Simulation summary

Task: estimate the HSE06 result for C_O-F_i in α-quartz silicon dioxide (charge 0, spin 1/2, about C1 symmetry, nucleus: O with 2 Si at 1.61 Å, 2.86 Å from the atom with the most spin).
Answer: ¹⁷O isotropic hyperfine coupling constant -3.29 MHz, A_dip(¹⁷O) (A∥ = A_iso + 2A_dip) -3.26 MHz, ¹⁷O quadrupole coupling constant -5.05 MHz, EFG asymmetry parameter η 0.28, net unpaired spin inside the atomic Voronoi polyhedron 0.018 electrons and p contribution to the site's PAW-sphere spin magnetisation 0.014 electrons